Calculated properties

crystal & space group & method & result \\
\hline
ScZrNiCu & F$\bar{4}$3m & r2SCAN & CIELAB lightness 71; a* coordinate in CIELAB color space -7; CIELAB b* (+ yellow, − blue) 3; CIELAB chroma C* 7 \\
Na$_4$PdPtH$_4$ & P4/mmm & r2SCAN & volume-normalised absorption cross-section of a small spherical particle in water over 400–700 nm 34 μm²/μm³; volume-normalised absorption cross-section of a small spherical particle in water over 700–1350 nm 5.0 μm²/μm³ \\
CuAu$_6$In & Amm2 & r2SCAN & interband ε$_2$ at 3 eV 8.3; interband ε$_2$ at 5 eV 4.7 \\
CsNb$_6$I$_{11}$ & P6$_3$22 & r2SCAN+rVV10 & net magnetic moment μ 0.00 Bohr magnetons per atom \\
Zn$_2$(TeO$_3$)Cl$_2$ & Pccn & r2SCAN+rVV10 & number of 3p electrons per chlorine atom in filled states 5.7; occupied Cl 3p band centre relative to the VBM -1.64 eV; number of 2p electrons per oxygen atom in filled states 5.1; occupied O 2p band centre relative to the VBM -2.93 eV \\
TbDyAg$_2$S$_4$ & Cmm2 & r2SCAN shifted to the HSE06 gap & n(0) 2.58; optical dielectric constant 6.67; real part of the complex refractive index at 589 nm 2.78; birefringence in the long-wavelength limit 0.084; birefringence (λ = 589 nm) 0.081; direct absorption onset at α = 1 μm⁻¹ 2.75 eV \\
Y$_5$Fe$_2$ & C2/c & r2SCAN & average net Bader charge per Y atom 1.04 e; average net Bader charge per Fe atom -2.60 e \\
PtAgB & R$\bar{3}$m & r2SCAN & K$_0$ 123 GPa \\